compound, system, method, total intrinsic atomic orbital charge on the outer waters [e]
aqueous-phase [Fe(C7H4O3)(H2O)4]+, "octahedral, sextet, ligand bound by 1 carboxyl O and 1 phenolic O; ligand, in any protonation state: salicylate", ωB97M-V/SMD//B3LYP-D4 with 12 explicit outer waters, 0.44
aqueous-phase [Zn(C6H12NO4)(H2O)2]+, "octahedral, singlet, ligand bound by 2 alcohol OH, 1 amine N and 1 carboxyl O, protonated at coordinated alcohol O ×2; ligand, in any protonation state: bicinate", ωB97M-V/SMD//B3LYP-D4 with 12 explicit outer waters, 0.19